Formula  Symmetry  System  Method  Remark  Formation enthalpy [eV per atom]
Pt2Co3Si4  P3m1, No. 156  -  HSE06  -  -0.11
NbGe7C8  P3m1, No. 156  -  PBEsol  -  0.38
Pb2ZnHgTe4  P2/m, No. 10  -  r²SCAN  -  -0.28
Zr3Fe2Cu  P4/mmm, No. 123  -  MACE-MPA-0 (machine-learned potential)  -  -0.17
RbYBiH  R3m, No. 160  -  PET-OMAD-S (machine-learned potential)  -  -0.41
Gd4BiSbO4  P4/mmm, No. 123  -  PBEsol  -  -2.74
HfIr5In4  P4/mmm, No. 123  -  OFR2  -  -0.33
Mg2Pb5S5Se2  R3m, No. 160  -  BEEF-vdW  doubtful: it includes the strain energy of another functional's geometry  -0.79
VCo3Se6  R-3, No. 148  -  SevenNet-0 (machine-learned potential)  -  -0.40
NbHf2Te3SSe2  Cm, No. 8  -  HSE06+D3(BJ)  -  -1.07
CeRu2BP  Cmcm, No. 63  -  PBEsol  -  -0.68
As2Ga2S3Te3  R3m, No. 160  -  r2SCAN+rVV10  -  -0.26
CsRbRhCl4Br2  I-4m2  -  r²SCAN  -  -1.42
Ca2ZrPdO6  Fm-3m, No. 225  -  OFR2  -  -2.39
Ta2V4FeIr  Pm  -  HSE06  doubtful: it includes the strain energy of another functional's geometry  -0.16
Na2CoNiO4  C2/m, No. 12  -  PBEsol  -  -1.30
Sc6GaAl  P-6m2, No. 187  -  r²SCAN  -  -0.33
Al2Ga2BP5  R3m, No. 160  14% unlike-species pairs, R3m ordering  HSE06  -  -0.42
Sn2GeSi5  Cmm2, No. 35  -  LAK  doubtful: it includes the strain energy of another functional's geometry  0.16
C2H7N3O2  P-1, No. 2  -  r2SCAN+rVV10  -  -0.25
TiTa5NiPt  Pmm2, No. 25  -  HSE06  -  -0.33
HfNbCPb  P-3m1, No. 164  -  PBEsol  -  -0.55
BaRuGeO6  P312, No. 149  -  PBEsol  -  -1.70
ScPt6Zn  P4/mmm, No. 123  -  SCAN+rVV10  -  -0.83